Within r2SCAN+rVV10, an unsupported (0001) nanosheet of 7 cation layers taken from the wurtzite polymorph of GaN (P6_3mc) (2×2 supercell, 3 × (OH⁻ on the +P face, H⁺ on the −P face), 1 Al_Ga per 35 Å² cell in the outermost −P cation layer) (remark: not checked against measurements) is found to have a dopant-induced mean bond-vector change of cation layer 7 (layers counted from the polarization's positive face) of 0.04 Å.